compound & system & method & remark & shortest interfacial F-Hf bond, adsorbate F to substrate Hf [Å] & largest adsorption-induced change in C-F bond length [Å] & largest-magnitude change in C-C bond length on adsorption (signed) [Å] \\
\hline
octafluorocyclobutane adsorbed on bare monoclinic HfO2(001) & undissociated, 0.95 molecules/nm² & r²SCAN+rVV10 & the surface is metastable, as it has a lower form; a bond of the surface opens & 2.39 & 0.057 & 0.011 \\